First-principles data

formula, space group, theory, Co-3d N(EF) per eV per Co atom, B-2p N(EF) per eV per B atom
Co₅B₁₆, No. 51, r2SCAN, 0.52, 0.090